DFT results

Within r2SCAN+rVV10, a 5-layer stack of BN in Ab Ca Bc Cb Ba stacking (stacking sequence read from the bottom up, capital letters denote anions) (remark: not checked against measurements) is found to have a site-averaged electrostatic potential difference φ_5 − φ_4 (layers indexed bottom to top) of 91.1 mV and a 2D electron density gained by layer 5 from layer 4 beneath it of -2.97 ×10¹² cm⁻². rock salt AlN with compensating vacancies on 2.08% of the cation sites and compensating vacancies on 2.08% of the N sites (no applied stress or strain, modeled with an Al47N47 cell) was studied in HSE06 on r2SCAN+rVV10 geometries (remark: this method missed its lab check), where its calculated energy band gap (counting any defect levels) equals 2.3 eV. Within rev-vdW-DF2 + harmonic transition-state theory, outward diffusion of O at the Pd(111) surface (1.7 O atoms/nm², from its most stable site up to 2.15 Å deep to that on the surface) is found to have a decadic logarithm of the 200 °C rate coefficient in s⁻¹ of 10.1, a decadic logarithm of the 300 °C rate coefficient in s⁻¹ of 10.6 and a decadic logarithm of the 400 °C rate coefficient in s⁻¹ of 11.0. Within LAK on r2SCAN geometries, an O atom (bonded to 2 In and 2 Zn; 3.41 Å from the defect) at an O vacancy (charge +2; the missing O was bonded to 3 In; nearest metals In at 2.2 Å, In at 2.3 Å, In at 2.6 Å, Ga at 3.3 Å and Zn at 3.7 Å) in low-density a-InGaZnO4 model with ρ = 4.75 g·cm⁻³ (remark: such values missed their lab check; a learned potential made the glass; includes a lasting rearrangement of the glass) is found to have a C_Q (e²qQ/h) of ¹⁷O of -3.21 MHz. Within ωB97M-V//r2SCAN+rVV10, the reaction Si(nPr)(OMe)3 → Si(nPr)(OMe)2* + OMe* (Si(nPr)(OMe)3 = trimethoxy(propyl)silane) on Mo native oxide, modeled as a-MoO3 with 4.1 OH/nm² (surface cell area 1.46 nm²) (remark: not checked against measurements; one patch of a glass that a learned potential made) is found to have a reaction energy before product desorption, relative to the separated reactants of -1.25 eV. Within LC-ωPBE-D3(BJ)/SMD//B3LYP-D4, the aqueous cleavage of the Si-O bond of Si(OH)2-O in the ring Si(OH)2O(Si(OH)2O) (a cluster model of strained SiO2) by water (associative pathway in pure water, 3 extra explicit H2O) (remark: this method missed its lab check; in ωB97M-V/SMD it lies below a neighboring minimum, so is no barrier from that side) is found to have a ΔG(separated reactants → TS2) at 25 °C (H transfer) of 5.6 kJ mol⁻¹ and a Gibbs energy ΔG at 25 °C of transition state 3 (silicon–oxygen bond cleavage accompanied by hydrogen transfer) referenced to infinitely separated reactants of 9.3 kJ mol⁻¹. Within LAK on r2SCAN geometries, SiGe (F-43m) with Ga on 0.926% of the Ge sites (2.2×10²⁰ cm⁻³) (ordered alloy, periodic array of neutral dopants, at the undoped r2SCAN lattice, no spin-orbit coupling) (remark: not checked against measurements) is found to have a ratio of free-hole concentration to dopant concentration of 1. C_Y in rhombohedral YOF was studied in r2SCAN with HSE06 band edges (remark: the host's gap may be too narrow; this method missed its lab check), where its (+/−) defect level above the top of the valence band equals 4.38 eV and its (+/−) defect level below the bottom of the conduction band equals 2.26 eV. PtAl [P213] (0.2 at.% excess Al) was studied in PBEsol + transition-state theory with r2SCAN vibrations (remark: the same calculation in r2SCAN missed its lab check on diffusion in compounds; a lower path may exist), where its -d ln D/d(1/kBT) at 300 °C, D being the net-transport (not tracer) diffusivity of Pt equals 2.79 eV, its log₁₀(D / cm² s⁻¹) for net Pt transport at 100 °C (non-tracer) equals -40.0, its log₁₀(D / cm² s⁻¹) for net Pt transport at 300 °C (non-tracer) equals -26.8 and its log₁₀(D / cm² s⁻¹) for net Pt transport at 400 °C (non-tracer) equals -23.2. Within RPBE, the fluorine-containing Σ = 3 (111)[1-10] symmetrical tilt (coherent twin) boundary in face-centred cubic Rh (number of solute atoms per unit GB area = 1.33 nm⁻²) (remark: the same calculation in r2SCAN missed its lab check) is found to have a segregation energy at the most stable site, relative to the most stable site in bulk Rh (negative = bound) of -0.16 eV. gaseous Al2(C4H10NO)2(Me)4 in the saturated vapor over solid Al2(C4H10NO)2(Me)4 (C4H10NO has SMILES CNCCC[O-]) (molecular crystal, SG P21/c, 2 f.u./primitive cell) was studied in PBE0-D4//rev-vdW-DF2 (remark: the same calculation in rev-vdW-DF2 missed its lab check on differences between like compounds; melting and decomposition are ignored; this method overstates metal-organics' vapor pressures, on average over tenfold), where its vapor mole fraction yi at P_sat = 1 Torr equals 0.64. Within transition-state theory with Eckart tunneling on ωB97M-V//ωB97X-D3(BJ), the gas-phase oxidative addition Ru(C2H5)Cp(CO) + CH4 → RuH(C2H5)(CH3)Cp(CO) (remark: this method missed its lab check on rates; a lower saddle may exist; may be far slower at low pressure) is found to have a log10(k∞/k_coll) at 100 °C of -14.5, a log10(k∞/k_coll) at 200 °C of -12.3, a log10(k∞/k_coll) at 300 °C of -10.9 and a log10(k∞/k_coll) at 400 °C of -9.8. As_La in hexagonal La2O3 was studied in DD-RSH-CAM (remark: r2SCAN misplaces the host's 4f levels; the host's gap may be too wide), where its (2+/0) defect level above the top of the valence band equals 3.28 eV and its (2+/0) defect level below the bottom of the conduction band equals 3.00 eV. Within DFT (PBEsol), the band of the Al-O stretch of OH bonded to Al (mixed with the motion of the slab's own bonds; one mode per cell) at the reacting site before the step O-H* + SiMe3(NMe2) → O-SiMe3* + HNMe2 on amorphous Al2O3 with 7.2 OH per nm² (1.1 nm² cell) (remark: not checked against measurements; one small patch, and a learned potential made the glass; rough, from few k-points) is found to have an in-plane infrared intensity Ix + Iy per cell of 49 km/mol. Within ωB97M-V/SMD//B3LYP-D4, the conversion of H3PO4 and SiH2(SiH3)2 to P(O)(OH)2(OSiH2SiH3) and SiH4 in an aqueous medium (1 M undissociated species in pure water, implicit solvent only) (remark: checked against only a few measurements) is found to have a free-energy change ΔG from reactants to products at 25 °C of -70.4 kJ mol⁻¹ and an electronic energy difference ΔEel (products minus reactants) of -73.3 kJ mol⁻¹. gaseous Mo(C2H4)(CO)2 (name: dicarbonyl(ethylene)molybdenum) was studied in B2GP-PLYP-D3(BJ)//ωB97X-D3(BJ) (remark: not checked against measurements; a ground state's spin is unsure), where its AIE equals 7.41 eV. Hf0.5Zr0.5O2 (polar orthorhombic Pca2₁) doped with Gd on 6.25% of the cation sublattice and charge-balanced by vacancies on 1.56% of O sites ((001) film, -1% biaxial strain, Hf15Zr15Gd2O63 SQS cell, homogeneous polarization switching with polar and spacer layers interchanged) was studied in DFT (r2SCAN) (remark: not checked against measurements), where its energy barrier to polarisation reversal, ΔEb equals 51.6 meV per formula unit, its energy difference between the reversed and initial states at fixed dopant positions equals 22.0 meV per formula unit and its half the switched polarization along c equals 49.7 μC/cm2. A Ga atom (bonded to 4 O; 3.37 Å from the defect) at an O vacancy (charge 0; the missing O was bonded to 2 Ga and 1 Zn; nearest metals Zn at 1.5 Å, Ga at 1.6 Å, Ga at 2.3 Å, Ga at 2.5 Å and Ga at 3.4 Å) in amorphous indium gallium zinc oxide with an atomic ratio of In:Ga:Zn = 2:1:1 was studied in DFT (r2SCAN) (remark: not checked against measurements; a learned potential made the glass; with the core hole its sign may differ), where its initial-state Ga 1s core-level shift (CLS) from the mean Ga binding energy in the defect-free film equals -0.12 eV and its initial-state Ga 1s core-level binding energy shift relative to the same atom in the defect-free structure equals 0.01 eV. Within scalar-relativistic MP2, an isolated pair of neutral Ti and V atoms (lowest electronic state found, head-on collision, by centre-of-mass energy) (remark: not checked against measurements) is found to have a distance of closest approach at 100 eV of 0.890 Å, a distance of closest approach at 300 eV of 0.690 Å, a distance of closest approach at 1000 eV of 0.4947 Å and a distance of closest approach at 3000 eV of 0.3313 Å. the gas-phase reaction LaCp3(CO) → LaCp3 + CO was studied in a collision-limit estimate on r2SCAN-D4//PBE0-D3(BJ) (remark: not checked against measurements), where its upper bound on log10(k∞/s⁻¹) at 200 °C equals 12.0 and its upper bound on log10(k∞/s⁻¹) at 300 °C equals 12.9. the gas-phase reaction Al(N(CH3)2)2(dmap) → Al(CH3N(CH2)CH2CH(CH3)O)(N(CH3)2) + HN(CH3)2 (dmap: 1-dimethylamino-2-propoxide) was studied in PBE0-D3(BJ) (remark: the same calculation in ωB97M-V missed its lab check on main-group barriers; the saddle lies below the separated products), where its activation enthalpy ΔH‡ at 298 K, one step equals 159.3 kJ mol⁻¹ and its entropy of activation at 298 K and 1 bar for a single step equals -9 J/(mol K). the gas-phase dissociative electron attachment e⁻ + GaHF2 → GaHF⁻ + F was studied in ωB97M-V//ωB97X-D3(BJ) (remark: not checked against measurements), where its minimum energy thermochemically required for the reaction at 0 K equals 3.67 eV. an isolated pair of neutral Cl and Sb atoms (lowest electronic state found) was studied in scalar-relativistic r2SCAN, where its highest occupied one-electron energy level at an internuclear separation of 2 Å equals -5.04 eV and its highest occupied one-electron energy level at an internuclear separation of 2.2 Å equals -5.42 eV. Within RPBE on r2SCAN geometries, W hopping between interstitial positions in TiB2 [P6/mmm, no. 191] (remark: not checked against measurements; may not be converged with the cell's size) is found to have an E_sol of W at the highest saddle point (μ_W = E_bulk) of 14.29 eV.